First-principles data

compound & case & theory & remark & quadrupole coupling C_Q of ⁶⁷Zn [MHz] & field-gradient asymmetry η \\
\hline
amorphous InGaZnO4 (cooled at 270 K/ps) & Zn atom (bonded to 5 O; 2.52 Å from the defect) at interstitial H (charge +1; as a hydroxyl; nearest metals Ga at 2.3 Å, Zn at 2.5 Å, Zn at 2.7 Å, In at 2.8 Å and In at 3.5 Å) & r²SCAN & such values missed their lab check; a learned potential made the glass; includes a lasting rearrangement of the glass & 24.0 & 0.12 \\